DFT results

* Ge1 La4 Sb1 Te2 in P2/m: r2SCAN+rVV10 magnitude of e²qQ/h at the Sb site 27.1 MHz, highest Sb NQR frequency 7.66 MHz
* Ga5 O12 Sc3 in Ia-3d: r2SCAN magnitude of e²qQ/h at the O site 2.58 MHz, highest O NQR frequency 0.730 MHz
* Hf2NiPdCu2Al2 in P-4m2: r2SCAN magnitude of e²qQ/h at the Ni site 0.469 MHz, highest Ni NQR frequency 0.235 MHz, aluminum electric field gradient (Vzz) 0.12 ×10²¹ V/m², electric field gradient asymmetry η at the aluminum nucleus 0.17, magnitude of e²qQ/h at the Al site 0.421 MHz, highest Al NQR frequency 0.126 MHz
* Bi1 Ho2 O2 in I4/mmm: r2SCAN magnitude of e²qQ/h at the O site 0.647 MHz, highest O NQR frequency 0.194 MHz
* Co2 Pt1 Sb6 in P-31m: r2SCAN magnitude of e²qQ/h at the Sb site 300 MHz, highest Sb NQR frequency 86.1 MHz
* Sr2AlTaO6 in P4/mmm: r2SCAN magnitude of e²qQ/h at the Al site 1.79 MHz, highest Al NQR frequency 0.537 MHz, tantalum electric field gradient (Vzz) -10.8 ×10²¹ V/m², electric field gradient asymmetry η at the tantalum nucleus 0.00, magnitude of e²qQ/h at the Ta site 826 MHz, highest Ta NQR frequency 177 MHz
* NiAlON in P4/nmm: r2SCAN magnitude of e²qQ/h at the Al site 9.24 MHz, highest Al NQR frequency 2.77 MHz, oxygen electric field gradient (Vzz) -3.30 ×10²¹ V/m², electric field gradient asymmetry η at the oxygen nucleus 0.00, magnitude of e²qQ/h at the O site 2.04 MHz, highest O NQR frequency 0.613 MHz
* Ac1 Cl6 K2 Na1 in P2_1/c: r2SCAN+rVV10 magnitude of e²qQ/h at the Na site 0.419 MHz, highest Na NQR frequency 0.214 MHz, actinium electric field gradient (Vzz) 3.62 ×10²¹ V/m², electric field gradient asymmetry η at the actinium nucleus 0.97
* Al1 Ca1 Ir2 Ta1 in I-4m2: r2SCAN magnitude of e²qQ/h at the Ta site 507 MHz, highest Ta NQR frequency 109 MHz, aluminum electric field gradient (Vzz) 0.84 ×10²¹ V/m², electric field gradient asymmetry η at the aluminum nucleus 0.00, magnitude of e²qQ/h at the Al site 2.98 MHz, highest Al NQR frequency 0.893 MHz
* C10H22I2N10NiS2 in P-1: r2SCAN+rVV10 magnitude of e²qQ/h at the S site 38.9 MHz, highest S NQR frequency 21.4 MHz, iodine electric field gradient (Vzz) -3.87 ×10²¹ V/m², electric field gradient asymmetry η at the iodine nucleus 0.80, magnitude of e²qQ/h at the I site 64.4 MHz, highest I NQR frequency 17.6 MHz
* As2 Cs3 O6 Sr1 in P-3m1: r2SCAN magnitude of e²qQ/h at the As site 105 MHz, highest As NQR frequency 52.3 MHz, oxygen electric field gradient (Vzz) 10.6 ×10²¹ V/m², electric field gradient asymmetry η at the oxygen nucleus 0.23, magnitude of e²qQ/h at the O site 6.56 MHz, highest O NQR frequency 1.95 MHz
* B2 O13 S3 Sr1 in Pnma: r2SCAN magnitude of e²qQ/h at the B site 0.686 MHz, highest B NQR frequency 0.348 MHz